According to HSE06 hybrid DFT, substitutional osmium on the gallium site (Os_Ga) in β-gallium sesquioxide (charge +2, spin 3/2, on the Ga site with 6 O at a mean 2.00 Å, about Cs symmetry, nucleus: Ga with 4 O at 1.81 to 1.90 Å, 3.41 Å from the atom with the most spin, mean of 2 alike) (remark: the isotropic part lacks core polarization) has a ⁶⁹Ga principal hyperfine coupling constant (smallest in magnitude) of 10.4 MHz, a ⁶⁹Ga A-tensor eigenvalue of intermediate magnitude of 10.6 MHz and a principal value of A(⁶⁹Ga) with the greatest magnitude of 15.2 MHz.
At the HSE06 hybrid DFT level, substitutional boron on the gallium site complexed with substitutional lithium on the gallium site (B_Ga–Li_Ga) in gallium mononitride (charge -1, spin 1/2, about C1 symmetry, nucleus: Ga with 4 N at 1.93 to 2.01 Å, 2.01 Å from the atom with the most spin) (remark: the isotropic part lacks core polarization) shows a ⁶⁹Ga principal hyperfine coupling constant (smallest in magnitude) of -92.5 MHz, a ⁶⁹Ga A-tensor eigenvalue of intermediate magnitude of -94.3 MHz and a principal value of A(⁶⁹Ga) with the greatest magnitude of -96.9 MHz.